{"compound": "TaVO5", "space_group": "Pnma, orthorhombic", "system": "W_V center, 1 in 4", "method": "WC", "remark": "doubtful", "net spin moment of the cell [μB]": 0.494, "largest spin moment on one atom [μB]": 0.165}